Simulation summary

With RPBE, we obtain for the (110) surface of cesium rhodium oxide (CsRh3O6) (space group P41) an adsorption energy of O by RPBE of 1.99 eV.
With RPBE, we obtain for the (111) surface of aluminum silicide (Al3Si) (space group Pm-3m) an adsorption energy of O by RPBE of -1.67 eV.
With RPBE, we obtain for the (001) surface of yttrium cadmium gallium germanide (Y2CdGa3Ge) (space group P21/m) an adsorption energy of O by RPBE of -0.75 eV.
With RPBE, we obtain for the (100) surface of Ba2Pd3PtTl2In2 (space group Pm) an adsorption energy of O by RPBE of -0.69 eV, an adsorption energy of CO by RPBE of -0.99 eV and an adsorption energy of O less that of CO by RPBE of 0.30 eV.
With RPBE, we obtain for NbNi3 intermetallic (space group P21/m) an adsorption energy of O by RPBE of -0.82 eV, an adsorption energy of C by RPBE of 2.21 eV and an adsorption energy of C less that of O by RPBE of 3.03 eV.
With RPBE, we obtain for the (001) surface of PaV2Si2C (space group P4/mmm) an adsorption energy of O by RPBE of -2.01 eV.
Calculations on the (111) surface of L12 Pt3Ga (space group Pm-3m) with RPBE yield an adsorption energy of O by RPBE of 1.38 eV, an adsorption energy of CO by RPBE of -1.56 eV and an adsorption energy of O less that of CO by RPBE of 2.95 eV.
Calculations on the (010) surface of GeIr2O6 (space group Cmmm) with RPBE yield an adsorption energy of O by RPBE of 3.43 eV.
Calculations on the (010) surface of nickel aluminum silicide (Ni8Al2Si) (space group Cmmm) with RPBE yield an adsorption energy of O by RPBE of -0.04 eV, an adsorption energy of C by RPBE of 2.57 eV and an adsorption energy of C less that of O by RPBE of 2.61 eV.
With RPBE, we obtain for the (001) surface of Ir9HgAl8 (space group P4/nmm) (slab: large) an adsorption energy of O by RPBE of 2.30 eV, an adsorption energy of OOH by RPBE of 4.07 eV and an adsorption energy of O less that of OOH by RPBE of -1.77 eV.
Calculations on chalcopyrite MgGeSb2 with RPBE (remark: −0.49 eV and −0.65 eV on other faces) yield an adsorption energy of O by RPBE of -0.32 eV.
With RPBE, we obtain for the (010) surface of NaIrO3 (space group Cmcm) (slab: large) (remark: relaxed again to a volume 9% larger than its try's) an adsorption energy of O by RPBE of 2.93 eV.
With RPBE, we obtain for the (101) surface of Pt3Al intermetallic (space group P4/mbm) an adsorption energy of O by RPBE of 0.72 eV, an adsorption energy of CO by RPBE of -1.64 eV and an adsorption energy of O less that of CO by RPBE of 2.36 eV.
Calculations on the (101) surface of CsPd4Se2Cl4 (space group I-4m2) with RPBE (remark: relaxed again to a volume 9% larger than its try's) yield an adsorption energy of O by RPBE of 1.65 eV, an adsorption energy of OOH by RPBE of 3.50 eV and an adsorption energy of O less that of OOH by RPBE of -1.85 eV.
With RPBE, we obtain for the (112) surface of Pd3Hg intermetallic (space group I4/mmm) an adsorption energy of O by RPBE of 1.64 eV, an adsorption energy of OH by RPBE of 0.77 eV and an adsorption energy of O less that of OH by RPBE of 0.86 eV.
Calculations on the (0001) surface of FeCo2Pt6 intermetallic (space group P-31m) (slab: large) with RPBE yield an adsorption energy of O by RPBE of 2.45 eV.